tetragonal Cd2Te3Zn (I-4m2) | DFT (PBEsol) | volume: 32.0 Å³/atom
orthorhombic MoSi2Ti (Pmm2) | DFT-LDA | density of states within about 0.2 eV of the Fermi level: 0.461 states/eV per atom | mean Fermi velocity: 5.184 10⁵ m/s